formula  case  functional  remark  result
isolated neutral Sr–In atom pair  lowest-energy state found, with respect to the isolated atoms  scalar-relativistic CCSD(T)  not checked against measurements  V(r = 2.6 Å) 0.870 eV; V(r = 2.8 Å) 0.335 eV
isolated neutral I–Os atom pair  lowest-energy state found, with respect to the isolated atoms  scalar-relativistic r2SCAN  not checked against measurements; lacks spin-orbit coupling, which matters here  V(r = 1.2 Å) 134.7 eV; V(r = 1.3 Å) 87.60 eV; V(r = 1.4 Å) 56.50 eV; V(r = 1.5 Å) 35.89 eV; V(r = 1.6 Å) 22.23 eV; V(r = 1.8 Å) 6.905 eV
isolated neutral Sc–Ga atom pair  lowest-energy state found, with respect to the isolated atoms  scalar-relativistic LDA  not checked against measurements  V(r = 0.2 Å) 11835.9 eV; V(r = 0.25 Å) 7197.5 eV; V(r = 0.3 Å) 4646.0 eV; V(r = 0.35 Å) 3170.2 eV; V(r = 0.4 Å) 2264.6 eV; V(r = 0.45 Å) 1634.6 eV
isolated neutral H–In atom pair  lowest-energy state found, with respect to the isolated atoms  scalar-relativistic LDA  not checked against measurements  V(r = 0.6 Å) 64.18 eV; V(r = 0.7 Å) 38.33 eV; V(r = 0.8 Å) 23.30 eV; V(r = 0.9 Å) 13.96 eV; V(r = 1 Å) 7.906 eV; V(r = 1.1 Å) 3.910 eV